Simulation summary

| Crystal | Space group | System | Functional | Remark | Result |
|---|---|---|---|---|---|
| PtAl₂ | Fm3̄m, No. 225 | vacancy-assisted Cr migration, on Al's site, paired with a vacancy of Al, rich limits set by the pure elements or spontaneous vacancies, ignoring other compounds | r2SCAN | this method missed its lab check; diffusion in real samples may be far faster | activation energy of diffusion with equilibrium vacancies, Pt-rich 2.05 eV; activation energy of diffusion with equilibrium vacancies, Al-rich 3.50 eV |
| W | Pm3̄n, No. 223 | vacancy-assisted La migration, on W's site, paired with a vacancy of W | RPBE on r2SCAN geometries | the same calculation in r2SCAN missed its lab check on differences between solutes | activation energy of diffusion with equilibrium vacancies 4.93 eV; Ea for diffusion at constant cv 1.46 eV |
| Al₃Sc | Pm3̄m, No. 221 | vacancy-assisted K migration, on Al's site, paired with a vacancy of Al, rich limits set by the pure elements or spontaneous vacancies, ignoring other compounds | optB86b-vdW on r2SCAN geometries | the same calculation in r2SCAN missed its lab check; diffusion in real samples may be far faster | activation energy of diffusion with equilibrium vacancies, Al-rich 2.22 eV; activation energy of diffusion with equilibrium vacancies, Sc-rich 1.58 eV |
| Ru | P6₃/mmc, No. 194 | vacancy-assisted Sb migration, on Ru's site, paired with a vacancy of Ru | r2SCAN | this method missed its lab check on differences between solutes | activation energy of diffusion with equilibrium vacancies 4.65 eV; Ea for diffusion at constant cv 1.84 eV |
| CoSi2 | Fm-3m | Os migration by the vacancy mechanism, on Co's site, paired with a vacancy of Co, rich limits set by the pure elements or spontaneous vacancies, ignoring other compounds | PBEsol on r2SCAN geometries | the same calculation in r2SCAN missed its lab check; an upper bound; diffusion in real samples may be far faster | activation energy of diffusion with equilibrium vacancies, Co-rich 4.36 eV; activation energy of diffusion with equilibrium vacancies, Si-rich 2.62 eV |
| MoP | P-6m2 | Nb migration by the vacancy mechanism, on Mo's site, paired with a vacancy of Mo, rich limits set by the pure elements or spontaneous vacancies, ignoring other compounds | RPBE on r2SCAN geometries | the same calculation in r2SCAN missed its lab check; a structure wasn't relaxed in its final electronic state; diffusion in real samples may be far faster | activation energy of diffusion with equilibrium vacancies, Mo-rich 5.96 eV; activation energy of diffusion with equilibrium vacancies, P-rich 4.71 eV |
| Mo₂C | Pbcn, No. 60 | vacancy-assisted Bi migration, on Mo's site, paired with a vacancy of Mo, axes a < c < b, rich limits set by the pure elements or spontaneous vacancies, ignoring other compounds | RPBE on r2SCAN geometries | the same calculation in r2SCAN missed its lab check; diffusion in real samples may be far faster | activation energy of diffusion with equilibrium vacancies, Mo-rich 4.44 eV; activation energy of diffusion with equilibrium vacancies, C-rich 4.16 eV |
| NbN | P-6m2 | Rh migration by the vacancy mechanism, on N's site, paired with a vacancy of N, rich limits set by the pure elements or spontaneous vacancies, ignoring other compounds | PBEsol on r2SCAN geometries | the same calculation in r2SCAN missed its lab check; an upper bound; diffusion in real samples may be far faster | activation energy of diffusion with equilibrium vacancies, Nb-rich 4.25 eV; activation energy of diffusion with equilibrium vacancies, N-rich 6.91 eV |
| AuAl₂ | Fm3̄m, No. 225 | vacancy-assisted Bi migration, on Al's site, paired with a vacancy of Al, rich limits set by the pure elements or spontaneous vacancies, ignoring other compounds | RPBE on r2SCAN geometries | the same calculation in r2SCAN missed its lab check; an upper bound; diffusion in real samples may be far faster | activation energy of diffusion with equilibrium vacancies, Au-rich 1.11 eV; activation energy of diffusion with equilibrium vacancies, Al-rich 1.74 eV |
| RuAl | Pm3̄m, No. 221 | V_Ru migration, self-diffusion, rich limits set by the pure elements or spontaneous vacancies, ignoring other compounds | r2SCAN | this method missed its lab check; diffusion in real samples may be far faster | activation energy of diffusion with equilibrium vacancies, Ru-rich 3.86 eV; activation energy of diffusion with equilibrium vacancies, Al-rich 2.43 eV |
| TaN | P6̄2m, No. 189 | vacancy-assisted Ir migration, on Ta's site, paired with a vacancy of Ta, rich limits set by the pure elements or spontaneous vacancies, ignoring other compounds | optB86b-vdW on r2SCAN geometries | the same calculation in r2SCAN missed its lab check; may not be converged with the cell's size; diffusion in real samples may be far faster | activation energy of diffusion with equilibrium vacancies, Ta-rich 6.30 eV; activation energy of diffusion with equilibrium vacancies, N-rich 3.62 eV |
| TiSi | Pnma, No. 62 | vacancy-assisted Co migration, on Ti's site, paired with a vacancy of Ti, axes b < c < a, rich limits set by the pure elements or spontaneous vacancies, ignoring other compounds | r2SCAN | this method missed its lab check; diffusion in real samples may be far faster | activation energy of diffusion with equilibrium vacancies, Ti-rich 6.26 eV; activation energy of diffusion with equilibrium vacancies, Si-rich 4.65 eV |
| Ta | Im-3m | Sb migration by the vacancy mechanism, on Ta's site, paired with a vacancy of Ta | PBEsol on r2SCAN geometries | the same calculation in r2SCAN missed its lab check on differences between solutes | activation energy of diffusion with equilibrium vacancies 3.78 eV; Ea for diffusion at constant cv 0.51 eV |
| RuTi | Pm3̄m, No. 221 | vacancy-assisted Fe migration, on Ru's site, paired with a vacancy of Ru, rich limits set by the pure elements or spontaneous vacancies, ignoring other compounds | PBEsol on r2SCAN geometries | the same calculation in r2SCAN missed its lab check; an upper bound; diffusion in real samples may be far faster | activation energy of diffusion with equilibrium vacancies, Ru-rich 6.86 eV; activation energy of diffusion with equilibrium vacancies, Ti-rich 5.35 eV |
| VN | P6̄m2, No. 187 | vacancy-assisted Li migration, on V's site, paired with a vacancy of V, rich limits set by the pure elements or spontaneous vacancies, ignoring other compounds | r2SCAN | this method missed its lab check; a structure wasn't relaxed in its final electronic state; diffusion in real samples may be far faster | activation energy of diffusion with equilibrium vacancies, V-rich 6.32 eV; activation energy of diffusion with equilibrium vacancies, N-rich 3.61 eV |
| TiTaN₂ | I4₁/amd, No. 141 | diffusion of the Ga_N-V_N complex, an ordered alloy | r2SCAN | this method missed its lab check; diffusion in real samples may be far faster | activation energy of diffusion with equilibrium vacancies, referenced to N₂ 4.23 eV |